At the PBEsol level, a Fe atom occupying a Sn lattice site in tetragonal rutile SnO₂ (charge +1, 3 unpaired electrons) shows a shortest Fe–O distance around Fe (×4) of 1.88 Å and a 5th to 6th shortest Fe–O interatomic distance of 1.94 Å.